Computed values

Formula & Symmetry & Case & experimental value & Method & Remark & Result \\
\hline
η-AuSn4 & Ccce, #68 & ε_biax = +1.6% in the (001) plane, all other strains zero & - & HSE03+SOC & - & calculated energy band gap 0.00 eV \\
InAgZn & P-6m2 & - & - & LAK & - & density of states within about 0.2 eV of the Fermi energy 0.284 states/eV per atom; average vF 11.66 10⁵ m/s \\
SrCa5O6 & C2/m, #12 & - & - & HSE06 & - & calculated energy band gap 5.19 eV \\
SiC & Imm2, #44 & external pressure of 8 GPa & SiC (α, P63mc) at ambient pressure: band gap 2.9 eV (indirect, approximate) & MGGAC & - & calculated energy band gap 0.67 eV \\
YSc3Al4Si4 & Cm, #8 & - & - & r2SCAN-L & - & formation energy from the elements -0.57 eV/atom \\
10H-ZnS & P63mc & -0.8% biaxial strain in the (0001) plane & unstrained ZnS (β, zincblende, F-43m): band gap 3.84 eV & AM05 & - & calculated energy band gap 2.17 eV \\
TiCoSi & P4/nmm, #129 & external pressure of 5 GPa & - & r2SCAN & - & volume 12.8 A^3/atom \\
Na2SnGeBr6 & R3, #146 & - & - & LDA & - & volume 28.8 A^3/atom \\
Sc2HfCu & P4/mmm, #123 & uniaxially strained by +1% along [001], zero transverse strain & - & BEEF-vdW & - & density of states within about 0.2 eV of the Fermi energy 1.123 states/eV per atom; average vF 2.550 10⁵ m/s; total energy per atom referenced to zero strain 0.714 meV per atom; uniaxial stress (tension positive) 1.157 GPa \\
MgCu2In2S5 & Cm, #8 & (010) plane strained biaxially by +3% & - & HSE03 & - & calculated lowest direct bandgap 0.896 eV; total energy per atom referenced to zero strain 13.66 meV per atom; mean biaxial stress (tension positive) 3.260 GPa \\
V2WMoSi4 & Pmm2, #25 & - & - & MACE-MPA-0 (machine-learned potential) & - & wavenumber of the lowest-lying optical phonon at the Brillouin zone centre (negative if imaginary) -160.9 cm^-1 \\
CdAlB4 & P6/mmm & - & - & r2SCAN & doubtful & volume 9.8 A^3/atom \\